We ran DFT (PBEsol) on a (110)-oriented slab of Nb-Ni-Sn compound NbNi₂Sn (~11 Å thick, outermost Sn replaced by Al) and found that its calculated band gap is 0.00 eV.
When a (010) slab of yttrium carbide YC in C2/m, monoclinic (3.5 Å slab) is calculated with hybrid DFT (HSE06), the calculated band gap is 0.00 eV.